Computed values

RhPd4(10-11) slab (R-3m), 4.7 Å thick layer by PET-OMat-S (machine-learned potential) -> surface energy 1.58 J/m2